{"compound": "Ni4SiB", "space_group": "P-6", "method": "r²SCAN", "E_f [eV/atom]": -0.4}
{"compound": "Fe₅CoB₂", "space_group": "Pmmn, orthorhombic", "method": "r²SCAN", "E_f [eV/atom]": -0.2}